Computed values

scandium vanadate (ScVO4) (Cmcm)
functional: PBEsol
lowest optical phonon frequency at Γ (imaginary shown as negative): 131.3 1/cm
average high-frequency dielectric constant: 4.482
direction-averaged n(0): 2.117

HfTi2Ag3 intermetallic (P4/mmm), in the HfTi2Zn3 lattice
functional: PET-OMat-S (machine-learned potential)
remark: without LO-TO splitting
maximum zone-center phonon frequency (no LO-TO splitting): 230 1/cm

FeCo2In4 intermetallic (I4/mmm)
functional: r2SCAN
remark: doubtful: the run may have ended in a false, metastable or unconverged electronic or spin state
density of states within about 0.4 eV of the Fermi energy: 0.665 states/eV per atom
degree of spin polarisation around E_F: -49.69 %
maximum spin magnetic moment on a single atom: 2.498 Bohr magnetons

V4WRu (Cmmm)
functional: PBEsol
formation energy: -0.23 eV/atom